Simulation summary

compound, space group, case, functional, remark, result
P21/c monoclinic ZrO2 with 3.12% Gd and 3.12% Sc cation-site substitution and 1.56% compensating O-site vacancies, -, "fully relaxed, single Zr30GdScO63 SQS", HSE06 hybrid DFT, not checked against measurements; 4f levels left out, computed band gap (counting any defect levels) 5.2 eV
tetragonal (P42/nmc) ZrO2 with Gd on 6.25% of the cation sites and compensating vacancies on 1.56% of the O sites, -, "clamped to the polar phase's (001) plane at +1% biaxial strain, in its own lowest orientation, one quasi-random Zr30Gd2O63 cell", r2SCAN meta-GGA, not checked against measurements; the tetragonal cell has distorted in this method; 4f levels left out, computed band gap (counting any defect levels) 4.5 eV
"Al:Hf0.5Zr0.5O2 in the antipolar Pbca phase, 12.5 cation% Al, with compensating V_O on 3.12% of O sites", -, "fully relaxed, single Hf14Zr14Al4O62 SQS", HSE06 on r2SCAN+rVV10 geometries, not checked against measurements; the polar phase is strongly distorted; a more distorted form of the stress-free polar phase is lower, energy relative to the polar Pca21 phase 8.4 meV per formula unit
amorphous In-Ga-Zn-O (In:Ga:Zn = 3:2:1), -, "H atom (neighbours Ga at 1.91 Å (which has 4 O), In at 2.43 Å (4 O); nearest O at 2.13 and 2.41 Å) with the most spin in its sphere at interstitial H (charge 0; as H on metal; nearest metals Ga at 1.9 Å, In at 2.4 Å, In at 2.5 Å, In at 2.6 Å and Ga at 2.9 Å)", HSE06 on r2SCAN geometries, a learned potential made the glass; this form is never the stable one in HSE06, isotropic ¹H hyperfine coupling 1071 MHz; principal ¹H hyperfine value (smallest in size) 1065 MHz; principal ¹H hyperfine value (middle in size) 1070 MHz; principal ¹H hyperfine value (largest in size) 1077 MHz
"bare cubic TaN(100), distorted", -, "N atom (bonded to N and O, and to Ta of the surface) of intact adsorbed N2O, coverage 0.65 per nm²", r2SCAN ΔSCF on r2SCAN+rVV10 geometries, "not checked against measurements; the thin slab distorts; the surface is metastable, as it has a lower form; the slab is probably too thin, so it may be 0.4 eV off; at best metastable, as a reacted form is lower", "core-level N 1s binding-energy shift (relative to N bonded to N and O in gaseous N2O, after adding the adsorbate-free surface's work function) -9.87 eV; initial-state part of the N 1s shift (relative to N bonded to N and O in gaseous N2O, after adding the adsorbate-free surface's work function) -4.27 eV; final-state (screening) part of the N 1s shift (relative to N bonded to N and O in gaseous N2O, after adding the adsorbate-free surface's work function) -5.60 eV"
gaseous C2H3Cl⁻, -, "doublet, in loosely held pieces, anion of: chloroethylene", ωB97X-D3(BJ), the ion is at best metastable, zero-point energy 1.020 eV; lowest harmonic wavenumber 80 cm-1; highest harmonic wavenumber 3138 cm-1
bare Cu(111), -, "ordered monolayer of the carboxylic acid C13H23F3O2 (R-COOH → RCOO* + ½ H2, R = 12,12,12-trifluorododecyl), 3.04 molecules per nm², 1 per cell", rev-vdW-DF2, -, number of gauche bonds in the tails 0 per cell; mean number of bonds to the surface 2 per molecule; mean bond length from the molecule's O to the surface's Cu 2.00 Å
Ge-atom interstitial in amorphous SiCN:H film material with hydrogen concentration of 39 at.%, -, "charge q = 0, average of all cells", r2SCAN meta-GGA, the glass is a bond-switching model, Bader charge of Ge (at the start of migration) 0.67 e; net spin moment (at the start of migration) 0 μB; distance from Ge to its nearest atom (at the start of migration) 1.77 Å; strain energy of the glass (at the start of migration) 4.44 eV
elementary step H2* → 2H* on Mo(110) in the presence of 1.1 C6H6* per nm², -, in-plane cell area 1.75 nm², rev-vdW-DF2, not checked against measurements, reaction energy (each species adsorbed separately) -1.06 eV
amorphous In-Ga-Zn oxide (In:Ga:Zn = 3:1:2), -, "O atom (bonded to 2 In and 1 Zn; 3.34 Å from the defect) at interstitial H (charge -1; as a hydroxyl; nearest metals Zn at 2.3 Å, Zn at 2.5 Å, In at 2.8 Å, In at 2.8 Å and Zn at 2.9 Å)", r2SCAN meta-GGA, "not checked against measurements; a learned potential made the glass; it may ionize in a larger cell; metals trap two of the electrons, and in HSE06 such forms are almost never as stable as charge +1; without the cell's charged background, about 0.2 eV higher per unit of positive charge; with the core hole its sign may differ", initial-state O 1s binding-energy shift (relative to its element's mean in the defect-free film) -0.10 eV; initial-state O 1s binding-energy shift (relative to the same atom without the defect) 0.07 eV
gas-phase dissociative electron attachment e⁻ + InF3(OMe2) → InF3⁻ + Me2O, -, -, ωB97M-V//ωB97X-D3(BJ), not checked against measurements, thermochemical threshold energy at 0 K -1.28 eV
"Ir(111), with a quarter layer of O in fcc hollows (2×2)", -, "reaction Ru(EtCp)2 → C14H17Ru* + H* (dissociative adsorption), A = 1.02 nm² per surface cell", r2SCAN+rVV10, -, zero-point correction to the activation barrier (from the adsorbed state) -0.15 eV; zero-point correction to the transition-state energy (relative to the separated reactants) -0.15 eV; zero-point correction to the adsorption energy before reaction 0.00 eV; zero-point correction to the reaction energy (from the separated reactants to the product) -0.13 eV
NbP, I41md, "unsupported nanowire of diameter 0.78 nm with its axis along [110], made, Nb7P7 per period, 14 atoms in total", r2SCAN meta-GGA, "not checked against measurements; magnetic here, unlike the bulk, perhaps spuriously", excess energy over the bulk crystal (0 K) 1.128 eV/atom; excess energy per nominal surface area (0 K) 2.18 J/m²
gaseous MnOF, -, name: fluorooxomanganese, binary-encounter-Bethe (BEB) theory on Hartree-Fock orbitals with an ωB97M-V threshold, not checked against measurements; its ionization threshold is unsure; Hartree-Fock's electronic state may differ from DFT's; spin-contaminated, peak total electron-impact ionization cross section 5.38 Å²; electron energy at the peak of the ionization cross section 112 eV
F_O in amorphous In-Ga-Zn-O (In:Ga:Zn = 1:2:1), -, "at an O site with original bond lengths of 1.82 and 1.90 Å (Ga–O) and 2.20 Å (In–O), E_F at the CBM, relative to ½F2 and ½O2", HSE06 (relaxed in HSE06), "a learned potential made the glass; not checked against measurements; one site in one model; the ion has left its site, so it's more like an interstitial near a neutral vacancy", formation energy (charge -1) 0.59 eV
Hf-substituted rutile TiO2 (1 Hf_Ti per 8-f.u. cell), -, "film with +2% biaxial strain in the (001) plane, C2 symmetry, ideal rutile frame with a ≤ b", DFT-LDA, "the same calculation in r2SCAN+rVV10 missed its lab check; functionals disagree on how polar it is; the cell is polar, so this may be a frozen ferroelectric's response; r2SCAN+rVV10 missed a lab check of how strain shifts anatase's soft mode; undoped rutile TiO2 comes out much too soft", soft-mode frequency along a 29 cm-1; soft-mode frequency along b 29 cm-1; soft-mode frequency along c 92 cm-1; soft-mode share of the ionic permittivity along a 0.48; soft-mode share of the ionic permittivity along b 0.48; soft-mode share of the ionic permittivity along c 0.39
the gas-phase dissociative electron attachment e⁻ + InMeCl → InMe⁻ + Cl, -, -, CCSD(T)//ωB97X-D3(BJ), not checked against measurements, thermochemical threshold energy at 0 K 2.52 eV
2H-MoS2, -, point defect Cr_Mo, HSE06 hybrid DFT, this method missed its lab check on levels, zero phonon line (hole capture at charge -1) 0.85 eV; relaxation energy (hole capture at charge -1) 0.15 eV; mean phonon energy (hole capture at charge -1) 28 meV; lower bound on the Huang Rhys factor (hole capture at charge -1) 5.3; classical barrier to nonradiative capture (hole capture at charge -1) 0.85 eV; emission peak if radiative (hole capture at charge -1) 0.71 eV
amorphous InGaZnO4, -, "O atom (neighbours Ga at 2.05 Å (which has 6 O), Zn at 2.05 Å (5 O), Ga at 2.09 Å (4 O), In at 2.15 Å (5 O); 2.85 Å from the defect) at an O vacancy (charge 0; the missing O was bonded to 2 Ga and 1 Zn; nearest metals Ga at 1.6 Å, Zn at 1.6 Å, Ga at 1.7 Å, Zn at 3.1 Å and In at 3.3 Å), 1 eV broadening, energy scale calibrated to ZnO's measured peak", r2SCAN with half a core hole, such values missed their lab check; a learned potential made the glass, onset of the O K-edge absorption (where the cross-section reaches 0.25 Mb) 531.19 eV; centroid of the O K-edge absorption (over 528 to 548 eV) 538.72 eV; peak energy of the O K-edge absorption (1st of 4 peaks) 534.9 eV; peak energy of the O K-edge absorption (2nd of 4 peaks) 539.0 eV; peak energy of the O K-edge absorption (3rd of 4 peaks) 541.0 eV; peak energy of the O K-edge absorption (4th of 4 peaks) 544.9 eV
C6* chain scission to CCCCC* and C* over Si-terminated Mo3Si(110), -, chain-C6: a chain of bare carbon atoms, harmonic transition-state theory on RPBE//rev-vdW-DF2, -, "log10 of the forward rate constant in s⁻¹ (200 °C) 2.5; log10 of the forward rate constant in s⁻¹ (300 °C) 4.4; log10 of the forward rate constant in s⁻¹ (400 °C) 5.8; log10 of the backward rate constant in s⁻¹ (300 °C, per site at unit coverages) 8.0"
bare In0.5Ga0.5As(110) surface, -, "etch step *AsH2 + *AsH → *As + AsH3(g) (AsH3 forming from AsH2 and a neighbouring AsH; once the site has reacted with 3 HF), surface area of 1.46 nm² per cell", r2SCAN+rVV10, not checked against measurements; a higher saddle may lie on the way; the alloy is an ordered stand-in; the initial surface may have a lower form; the saddle covers only a later part of the step; the saddle covers only part of the step, reverse barrier (from the adsorbed products) 0.21 eV
nitrided SiO2 on Si(001), -, Si atom (bonded to 1 H at 1.49 Å and 3 Si at 2.33 to 2.36 Å; 0.6 Å into the Si from the interface) in a stack, HSE06 ΔSCF, atoms' shifts narrowly missed their lab check; one small model of the interface; the frozen core made Si's shifts 12% too large in test molecules, core-level Si 2p binding-energy shift (relative to the mean line inside the Si) 0.15 eV
"La- and F-doped o-ZrO2 (Pca2₁), La on 12.5% of cation sites and F on 6.25% of anion sites", -, "stress-free, single Zr28La4O60F4 special quasirandom structure, collective polarization reversal through the Pbcm intermediate with oxygen crossing the cation planes", r2SCAN+rVV10, not checked against measurements, "switching barrier 130.6 meV per formula unit; energy of the reversed state relative to the start, with the dopants left in place 15.0 meV per formula unit; spontaneous polarization (half the charge switched along c) 66.1 μC/cm²"
wurtzite GaN with In on 4.17% of the cation sites, -, "stress-free, one quasi-random Ga46In2N48 cell", r2SCAN+rVV10, -, mean Born effective charge of Ga (perpendicular to c) 2.64 e; mean Born effective charge of Ga (along c) 2.77 e; mean Born effective charge of In (perpendicular to c) 2.74 e; mean Born effective charge of In (along c) 2.90 e; mean Born effective charge of N (perpendicular to c) -2.64 e; mean Born effective charge of N (along c) -2.78 e